According to r²SCAN, UPuNiPt (space group F-43m) has a states at the Fermi level of 0.89 per eV per atom.

At the r²SCAN level, Y₃Rh₄Sn₄ (space group Immm) shows a states at the Fermi level of 0.52 per eV per atom.

According to r²SCAN, HfCo₅P₂ (space group Immm) has a states at the Fermi level of 0.50 per eV per atom.

At the r²SCAN level, NiRh₄Ir (space group Cmc2₁) shows a states at the Fermi level of 1.25 per eV per atom.

At the r²SCAN+U level, La₂CuRhO₆ (space group P1̄) shows a states at the Fermi level of 0.14 per eV per atom.

At the r²SCAN level, Ba₂Zn₅In₃ (space group P4̄m2) shows a states at the Fermi level of 0.47 per eV per atom.

At the r²SCAN level, Hf2PdZn (space group P4/mmm) shows a states at the Fermi level of 0.77 per eV per atom.

According to r²SCAN, Sr₂Cu₄GeP₃ (space group P4̄m2) has a states at the Fermi level of 0.33 per eV per atom.